Simulation summary

WSeTe in #187 / rev-vdW-DF2 / lowest Γ-point phonon frequency excluding acoustic modes (imaginary reported as negative): 22.95 cm^-1
HfWSi₄ in #22 / PET-MAD-S 1.6 (machine-learned potential) / lowest Γ-point phonon frequency excluding acoustic modes (imaginary reported as negative): 123.7 cm^-1
hexagonal-diamond germanium in #194, +4.5% shear strain between [1-100] and [0001] / DFT-PBE / lowest Γ-point phonon frequency excluding acoustic modes (imaginary reported as negative): 51.76 cm^-1
La₂ScYO₆ in #123 / MACE-MPA-0 (machine-learned potential) / lowest Γ-point phonon frequency excluding acoustic modes (imaginary reported as negative): -238.6 cm^-1
NaLaZr2O6 in Imm2 / SevenNet-0 (machine-learned potential) / lowest Γ-point phonon frequency excluding acoustic modes (imaginary reported as negative): -41.23 cm^-1
PbCdSeTe in #160 / PET-OMat-S (machine-learned potential) / lowest Γ-point phonon frequency excluding acoustic modes (imaginary reported as negative): 43.78 cm^-1
ScAgCl₄ in #10 / PBE+D3(BJ) / lowest Γ-point phonon frequency excluding acoustic modes (imaginary reported as negative): 30.18 cm^-1 / orientationally averaged electronic relative permittivity εr,∞: 3.758 / long-wavelength index of refraction (isotropic average): 1.939
YAlN₂ in #12 / DFT-PBEsol / lowest Γ-point phonon frequency excluding acoustic modes (imaginary reported as negative): -107.9 cm^-1
ordered InSe₀.₅S₀.₅, freestanding sheet, +2% biaxial strain in its plane / DFT (LDA) / lowest Γ-point phonon frequency excluding acoustic modes (imaginary reported as negative): 39.83 cm^-1
ordered Hg₀.₅Zn₀.₅Te in #156, on the lattice of CdZnTe2 / PET-OMAD-S (machine-learned potential) / lowest Γ-point phonon frequency excluding acoustic modes (imaginary reported as negative): 24.01 cm^-1
TaAg in #129 / rev-vdW-DF2 / lowest Γ-point phonon frequency excluding acoustic modes (imaginary reported as negative): 111.4 cm^-1
ordered Al₀.₅In₁.₅O₃ in #146 / SevenNet-l3i5 (machine-learned potential) / lowest Γ-point phonon frequency excluding acoustic modes (imaginary reported as negative): 129.6 cm^-1
indium monosulfide in #12, +0.5% biaxial strain in the (001) plane / r2SCAN+rVV10 / lowest Γ-point phonon frequency excluding acoustic modes (imaginary reported as negative): 61.72 cm^-1
PdFePtNi₉ in #99 / MACE-MPA-0 (machine-learned potential) / lowest Γ-point phonon frequency excluding acoustic modes (imaginary reported as negative): 89.29 cm^-1
Zr₂TaC in #194 / SevenNet-0 (machine-learned potential) / lowest Γ-point phonon frequency excluding acoustic modes (imaginary reported as negative): 13.35 cm^-1
β-silicon nitride in #176, +2.4% biaxial strain in the (0001) plane, other dimensions held / DFT-PBEsol / lowest Γ-point phonon frequency excluding acoustic modes (imaginary reported as negative): 186.4 cm^-1
Zn₆SeS₂Te₃ in #157 / PET-OMat-S (machine-learned potential) / lowest Γ-point phonon frequency excluding acoustic modes (imaginary reported as negative): 44.81 cm^-1
LaAl₆ in #125 / MACE-MPA-0 (machine-learned potential) / lowest Γ-point phonon frequency excluding acoustic modes (imaginary reported as negative): 38.54 cm^-1
MoSSe, sheet, -3% biaxial strain in its plane / DFT (r2SCAN) / lowest Γ-point phonon frequency excluding acoustic modes (imaginary reported as negative): 140.5 cm^-1
indium monoselenide, freestanding sheet, +1% biaxial strain in its plane / DFT-PBE / lowest Γ-point phonon frequency excluding acoustic modes (imaginary reported as negative): 37.91 cm^-1
Zr₄CAs₄ in #139 / DFT-PBEsol / lowest Γ-point phonon frequency excluding acoustic modes (imaginary reported as negative): -57.92 cm^-1
Fe3CoPt3Ni5 in Pmm2 / EAM (force field) / lowest Γ-point phonon frequency excluding acoustic modes (imaginary reported as negative): 74.17 cm^-1
cesium iodide in #225, -1.5% biaxial strain in the (001) plane / PET-MAD-S 1.6 (machine-learned potential) / lowest Γ-point phonon frequency excluding acoustic modes (imaginary reported as negative): 60.05 cm^-1
ordered NiSe₀.₅S₀.₅ in #187 / DFT (r2SCAN) / lowest Γ-point phonon frequency excluding acoustic modes (imaginary reported as negative): 97.32 cm^-1